At the HSE level, the (100) surface plane of RbO8 [C2/m] (slab thickness = 14.0 Å) (remark: doubtful: it includes the strain energy of another functional's geometry) shows a γ_surf of 0.01 J/m^2.

According to LDA, the (010) surface plane of PdAu4Al [Amm2] (slab thickness = 4.0 Å) (remark: doubtful: it includes the strain energy of another functional's geometry) has a γ_surf of 1.77 J/m^2.

At the BEEF-vdW level, the (100) surface plane of RuCo4Ni2 [I4mm] (slab thickness = 3.8 Å) (remark: doubtful: it includes the strain energy of another functional's geometry) shows a γ_surf of 2.40 J/m^2.

At the HISS level, the (100) surface plane of MnFe2Ni [I4/mmm] (slab thickness = 5.2 Å) (remark: doubtful: it includes the strain energy of another functional's geometry) shows a γ_surf of 0.99 J/m^2.

According to HSE03, the (100) surface of NbCoGe [Pnma] (9.4 Å film) (remark: doubtful: it includes the strain energy of another functional's geometry) has a γ_surf of 2.83 J/m^2.

According to GGA-PBEsol, the (100) surface plane of MgMnGe [P4/nmm] (slab thickness = 9.6 Å) has a γ_surf of 1.54 J/m^2.

According to r²SCAN, the (11-20) surface plane of CsLaTe2 [R-3m] (slab thickness = 9.4 Å) has a γ_surf of 0.42 J/m^2.

According to r²SCAN, the (001) surface plane of In4GeS3 [Pmmn] (slab thickness = 8.5 Å) has a γ_surf of 0.33 J/m^2.

At the r2SCAN+SOC level, the (11-20) surface plane of KTlI2 [R-3m] (slab thickness = 12.3 Å) (remark: doubtful: it includes the strain energy of another functional's geometry) shows a γ_surf of 0.18 J/m^2.

According to AM05, the (100) surface plane of CsKPdH4 [I-4m2] (slab thickness = 12.1 Å) (remark: doubtful: it includes the strain energy of another functional's geometry) has a γ_surf of 0.14 J/m^2.

At the LDA level, the (100) surface plane of Rb2MnHgCl6 [Fm-3m] (slab thickness = 14.4 Å) (remark: not the ground state; doubtful: it includes the strain energy of another functional's geometry) shows a γ_surf of 0.38 J/m^2.

According to PET-OMat-S (machine-learned potential), the (100) surface of SrRh2Ga2 [I4/mmm] (6.5 Å film) has a γ_surf of 1.23 J/m^2.